Calculated properties

Crystal	System	Functional	Remark	Result
perovskite BaZrO3 with 1 Al for Zr and 1 interstitial H in 8 formula units	lowest arrangement found, stress-free, space group Pm, pseudocubic axes a ≤ b ≤ c	r2SCAN+rVV10	not checked against measurements; functionals disagree on whether it's polar; its symmetry isn't settled; includes local shifts around the defects	average Zr polar off-centering along a 0.008 angstrom; average polar displacement of Zr along b 0.000 angstrom; average c-axis polar displacement of zirconium atoms 0.036 angstrom; ionic polarization P_ion (nominal charges) 1.8 μC cm⁻²
perovskite BaZrO3 supercell of 8 formula units with 1 Ba replaced by Bi and another 1 by Li	lowest arrangement found, stress-free, space group P4mm, pseudocubic axes a ≤ b ≤ c	DFT (LDA)	not checked against measurements; includes local shifts around the defects	average Zr polar off-centering along a 0.000 angstrom; average polar displacement of Zr along b 0.000 angstrom; average c-axis polar displacement of zirconium atoms 0.101 angstrom